Simulation summary

Task: estimate the B2GP-PLYP-D3(BJ)//ωB97X-D3(BJ) result for the gas-phase dissociative ionization e⁻ + Nb(OEt)3 → Nb(OEt)2 + OEt⁺ (rearranged) + 2 e⁻ (remark: not checked against measurements).
Answer: thermochemical reaction threshold ΔE(0 K) 10.56 eV

Task: estimate the transition-state theory on optB88-vdW//r2SCAN+rVV10 result for (2,4-dimethylpentadienyl)(ethylcyclopentadienyl)ruthenium adsorbed on a full inhibitor layer of trimethoxy(propyl)silane (bound by Si(nPr)(OMe)3 → SiC5H13O2* + CH3O*; 1.7 per nm²), less one molecule per cell, on pristine (100) surface of TiN (1.78 nm² surface unit cell, gas-phase pressure of 10 Pa) (remark: not checked against measurements; its electronic state is in doubt; with estimated vibrations).
Answer: log10 θ<sub>eq</sub> of the intact molecule at 250 °C, neglecting reactions -4.4